At the HSE level, AgAuLiPO4 in I-4 (remark: doubtful: it includes the strain energy of another functional's geometry) shows an energy of mixing from Ag2LiPO4 and Au2LiPO4 in the I-4 structure of 0.212 meV/atom.